First-principles data

With BLYP, we obtain for neutral La_{Y} in La5Y3Sb8 [#166] (32-atom supercell, referenced to the pure elements) (remark: doubtful: it includes the strain energy of another functional's geometry) a formation energy of -0.01 eV.
Calculations on neutral Ga_{Te} (next to 1 Ga and 5 In) in In5Ga3Te8 [#139] (32 atoms per supercell) with r2SCAN meta-GGA yield a mean outward shift of the defect site's first shell of neighbours of -0.217 Å and a largest shift of a host atom of 0.470 Å.
Calculations on a two-dimensional crystal of V2Pt3Se5Te5 [#8] (2-layer-thick film) with r2SCAN+D3(BJ) yield a density of states within about 0.2 eV of the Fermi level of 0.199 states/eV per atom, a spin polarisation near the Fermi level of 30.42 % and a largest spin moment on one atom of 1.374 μB.
Calculations on Hg5Se3Te2 [#44] with HSEsol yield a theoretical band gap of 0.00 eV.
With DFT (PBEsol), we obtain for a (100)-oriented surface of Hf2TiGa2 [#127] (d_slab = 3.5 Å) a magnetic moment of 0.16 μB/atom.
Calculations on a (100)-oriented surface of RuCo2Ni2 [#12] (d_slab = 10.8 Å) with HSE12s (remark: doubtful: it includes the strain energy of another functional's geometry) yield a surface energy of 1.77 J/m2.
Calculations on a two-dimensional crystal of Bi2PoSe2 [#160] (2-layer-thick film) with HSE06+D3(BJ) (remark: doubtful) yield an electron affinity of 5.83 eV.
Calculations on a sheet of SrH2S2 [P-3m1] (1 layer) with HSE06+BSE yield a binding energy of the lowest direct exciton of 1.878 eV and an energy of the lowest bright exciton of 3.048 eV.
With r2SCAN+SOC, we obtain for a (100)-oriented surface of Y5CS5 [#12] (d_slab = 11.5 Å) a density of states within about 0.2 eV of the Fermi level of 0.214 states/eV per atom.
Calculations on Y3IrAg2 [#164] with PET-OMat-S (machine-learned potential) yield a bulk modulus of 83 GPa.
With r2SCAN-L, we obtain for a (010)-oriented surface of Ag3GaAl2 [#59] (d_slab = 17.5 Å) (remark: doubtful) a density of states within about 0.2 eV of the Fermi level of 0.261 states/eV per atom.
Calculations on a (110)-oriented surface of Hf5In [#123] (d_slab = 6.6 Å) with HSE06 hybrid DFT yield a density of states within about 0.2 eV of the Fermi level of 0.876 states/eV per atom.
Calculations on neutral Y_{Sn} in YPd5Sn [#123] (28-atom supercell, referenced to the pure elements) with r2SCAN meta-GGA yield a formation energy of 0.52 eV.
Calculations on neutral V_{Ti} (13-fold site) in Ti3IrCo2 [#123] (24 atoms per supercell) with DFT (PBEsol) (remark: doubtful: a label or description may not fit the structure that was computed) yield a net spin moment of the cell of 5.161 μB.
Calculations on Zn_{Ag} in AgCu6 [#148] (1 of 4 replaced) with r2SCAN+SOC (remark: doubtful: it includes the strain energy of another functional's geometry) yield a substitution energy of -0.70 eV.
Calculations on GeSi3C3Sn [#156] with OFR2 yield a density of states within about 0.4 eV of the Fermi level of 0.125 states/eV per atom.
With MACE-MPA-0 (machine-learned potential), we obtain for Ti2V4W3 [#164] a lowest optical phonon at the zone centre (negative if imaginary) of 84.02 cm⁻¹.
Calculations on Ru3Rh3Co2 [#166] with DFT (PBEsol) yield a lattice constant a of 2.639 Å, a lattice constant c of 50.96 Å, a density of 11.83 g/cm³, a mean distance to the nearest neighbour of 2.577 Å and a shortest distance between two atoms of 2.555 Å.
Calculations on MgY5Sc4 [#123] with PET-OMAD-S (machine-learned potential) yield a volume of 27.0 Å³/atom.
With DFT (PBEsol), we obtain for LaY5Ni4Au4 [P1] a formation energy of -0.65 eV/atom.
Calculations on a neutral Pb interstitial in Pb2HfTiO6 [Cm] (30-atom cell, from the pure elements) with WC (remark: doubtful: it includes the strain energy of another functional's geometry) yield a formation energy of 6.12 eV.
With r2SCAN meta-GGA, we obtain for the (10-10) surface of Ti2Al [P63/mmc] (7.8 Å film) a density of states within about 0.2 eV of the Fermi level of 1.472 states/eV per atom.
With r2SCAN meta-GGA, we obtain for neutral Pb_{Se} (site 2 of 2) in Pb4SSe3 [#44] (32 atoms per supercell) (remark: doubtful: the moment doesn't fit the electron count, so bands are partly filled on this k-mesh) a net spin moment of the cell of 0.645 μB and a largest spin moment on one atom of 0.109 μB.
Calculations on a (11-20)-oriented surface of Ta3NbC2N2 [#187] (d_slab = 6.0 Å) with HSE03 yield a theoretical band gap of 0.00 eV.
Calculations on TiTa2Ru4Al [#166] with DFT (PBEsol) yield a density of states within about 0.2 eV of the Fermi level of 0.436 states/eV per atom, a shear modulus (Hill average) of 122.1 GPa, a Young's modulus (Hill average) of 316.2 GPa, an elastic constant C11 of 419.8 GPa, an elastic constant C12 of 173.8 GPa and an elastic constant C13 of 178.6 GPa.
With r2SCAN meta-GGA, we obtain for As_{Te} (site 2 of 3) in In4HgTe3 [#13] (1 of 12 replaced) a lattice constant a of 7.614 Å, a lattice constant b of 8.778 Å, a lattice constant c of 7.508 Å, a mean distance from the doped site to its 6 nearest neighbours of 2.893 Å and a change in volume per atom of -1.458 %.
With PBEsol+DMFT, we obtain for MoSi2O6 [C2/c] a largest lasting moment of a d shell in the paramagnet of 0.200 μB and a largest instantaneous moment of a d shell of 1.609 μB.
Calculations on a (110)-oriented surface of CoCuAl2 [#225] (d_slab = 6.1 Å) with r2SCAN meta-GGA yield a mean distance to the nearest neighbour of 2.455 Å, a distance between the film's outermost nuclei of 4.250 Å and a shortest distance between two atoms of 2.397 Å.
With DFT (PBEsol), we obtain for Sn3Si2 [#74] a formation energy of 0.14 eV/atom.
Calculations on neutral V_{Zr} (site 2 of 2) in a sheet of HfZr2S3Se3 (27 atoms per supercell) with HSEsol (remark: doubtful) yield an electron affinity of 4.73 eV.
Calculations on Mo5Sn [Cmmm] with AM05 (remark: doubtful: it includes the strain energy of another functional's geometry) yield a formation energy of 0.16 eV/atom.
Calculations on CsTlSe2 [#140] with HSE06 hybrid DFT yield a density of 5.826 g/cm³, a mean distance to the nearest neighbour of 2.934 Å, a lattice constant a of 8.766 Å, a lattice constant c of 7.348 Å and a mean distance from Cs to its 10 nearest neighbours of 3.757 Å.